Simulation summary

At the hybrid DFT (HSE06) level, a Sb substitutional on Se ($\mathrm{Sb_{Se}}$) in ordered GeSe$_{0.25}$S$_{0.75}$ (P-1) (ordered alloy) (remark: a charge may not be stable; a further charge may be stable; not checked against measurements) shows a most positive stable charge state of 3 e.